Simulation summary

1. S migration along the Σ9 (114)[1-10] symmetric tilt GB of bcc Mo: DFT-r2SCAN (remark: this method missed its lab check) Em(S_Mo–V_Mo) along [1-10] 1.06 eV, Em(S_Mo–V_Mo) along [22-1] 1.86 eV, S interstitial(cy) migration barrier along [1-10] 1.32 eV